1. InGa2P2As (space group Cm), (010) surface, 6.0 Å film: vdW-DF (remark: doubtful: it includes the strain energy of another functional's geometry) E$_{surf}$ 0.67 J/m²